crystal	symmetry	case	method	remark	surface energy [J/m2]
ordered Sn0.1Si0.9(110) surface	C2/m, monoclinic	-	r2SCAN	-	1.28
V5Ge3	P63/mcm	(10-12) surface	r2SCAN	-	1.71
Se2S	C2	(010) surface	r²SCAN+rVV10	may be polar	0.22
YCdAsSe	P3m1	(01-11) surface	r²SCAN+rVV10	may be polar	0.72
Sc2CO(100) surface	I41/amd, tetragonal	-	r2SCAN	-	1.31
ordered Rb4Hf0.125Ti0.875O4(101) surface	P1, triclinic	-	r2SCAN	-	0.40
YCuTe2(01-13) surface	P3m1, trigonal	-	r²SCAN+rVV10	-	0.48
MgBeTe2(010) surface	Pna21, orthorhombic	-	r2SCAN	-	0.33
Zr3SiO8(103) surface	I-42m, tetragonal	-	r2SCAN	-	1.52
SrSi4O9(10-12) surface	P-6c2, hexagonal	-	r2SCAN	-	1.29
Ba3SnS	Pnma	(001) surface	r²SCAN+rVV10	-	0.55
NbV2O6(100) surface	P21, monoclinic	-	r2SCAN	-	1.04
ordered Lu6Zr5Ge0.5Si0.5O21(110) surface	Cm, monoclinic	-	r2SCAN	-	1.35
SnGe2Si	I-42d	(102) surface	r2SCAN	-	1.08
Sn2Ta2O7(100) surface	P1, triclinic	-	r²SCAN+rVV10	-	0.52
SrNi3In2(21-30) surface	P6/mmm, hexagonal	ISPIN = 1	r2SCAN	-	1.19